First-principles data

[PBE] YPb3 (Pm-3m), on the lattice of CaPb3 (remark: doubtful): DOS within ~0.2 eV of EF = 0.558 states/eV per atom, average Fermi velocity = 5.904 10⁵ m/s
[LDA] Ce₃Hg (I4/mmm): DOS within ~0.2 eV of EF = 3.745 states/eV per atom, average Fermi velocity = 1.471 10⁵ m/s, highest spin moment of any atom = 0.000 μB
[PBEsol] rock-salt ZrS (Fm-3m): DOS within ~0.2 eV of EF = 0.619 states/eV per atom, average Fermi velocity = 8.266 10⁵ m/s, VRH shear modulus G = 63.26 GPa, polycrystalline Young's modulus (Hill) = 166.4 GPa, C11 = 360.4 GPa, C12 = 45.40 GPa
[PBEsol] fcc chromium: DOS within ~0.2 eV of EF = 1.768 states/eV per atom, average Fermi velocity = 3.374 10⁵ m/s
[PBEsol] Sn3Ge5 (P3m1), +0.75% uniaxial strain along [11-20]: DOS within ~0.2 eV of EF = 0.156 states/eV per atom, strain energy Es = 0.227 meV/atom, axial stress under uniaxial loading (tensile positive) = 0.464 GPa
[PBE] Pb2ZnSeTe2 (P-3m1) (remark: doubtful): DOS within ~0.2 eV of EF = 0.031 states/eV per atom
[optB88-vdW] Lu2PN (P4/mmm): DOS within ~0.2 eV of EF = 0.070 states/eV per atom
[r2SCAN] ordered PdGe₀.₅Si₀.₅ (Pmn2₁): DOS within ~0.2 eV of EF = 0.231 states/eV per atom
[LDA] YCd₂Ge₂ (P-3m1): DOS within ~0.2 eV of EF = 0.343 states/eV per atom
[PBEsol] NiAs-type molybdenum mononitride: DOS within ~0.2 eV of EF = 0.467 states/eV per atom
[PBEsol] BeCe2As2Te (P-6m2) (remark: doubtful): DOS within ~0.2 eV of EF = 2.253 states/eV per atom, electron spin polarization in an energy window around EF = 97.35 %
[PBE] GaAlO₃ (Pm-3m): DOS within ~0.2 eV of EF = 0.419 states/eV per atom
[PBE+U] CuFCl (F-43m): DOS within ~0.2 eV of EF = 1.409 states/eV per atom, average Fermi velocity = 0.828 10⁵ m/s, electron spin polarization in an energy window around EF = -99.90 %, highest spin moment of any atom = 0.465 μB
[PBEsol] hexagonal tantalum diboride: DOS within ~0.2 eV of EF = 0.335 states/eV per atom, average Fermi velocity = 8.654 10⁵ m/s
[rVV10] GaGe (P6₃mc), lattice fixed to that of SnGe: DOS within ~0.2 eV of EF = 0.888 states/eV per atom
[PBEsol] CuPt-ordered InAs₀.₅Sb₀.₅ (R3m), ε_biax = -1% in the (10-10) plane (remark: doubtful): DOS within ~0.2 eV of EF = 0.034 states/eV per atom
[PBE] rock-salt HfC (Fm-3m): DOS within ~0.2 eV of EF = 0.141 states/eV per atom
[RPBE] VWO₅ (I4mm), lattice fixed to that of ZrWO₅: DOS within ~0.2 eV of EF = 0.436 states/eV per atom
[optB86b-vdW] MnCo (Pm-3m): DOS within ~0.2 eV of EF = 0.906 states/eV per atom, average Fermi velocity = 3.185 10⁵ m/s, electron spin polarization in an energy window around EF = 80.25 %, VRH shear modulus G = 108.1 GPa, polycrystalline Young's modulus (Hill) = 277.0 GPa, C11 = 315.5 GPa
[PBE] TiRhPdSn (F-43m), pressurized to 15 GPa: DOS within ~0.2 eV of EF = 0.821 states/eV per atom, average Fermi velocity = 2.597 10⁵ m/s
[r2SCAN] LaNi₂ZnSi (I4mm): DOS within ~0.2 eV of EF = 0.811 states/eV per atom
[PBE] 4H-silver: DOS within ~0.2 eV of EF = 0.272 states/eV per atom, average Fermi velocity = 13.59 10⁵ m/s
[PBEsol] IrCuAl (Imma), pressurized to 12 GPa: DOS within ~0.2 eV of EF = 0.496 states/eV per atom
[r2SCAN] PtNi₄Al₅ (P4/mmm): DOS within ~0.2 eV of EF = 0.399 states/eV per atom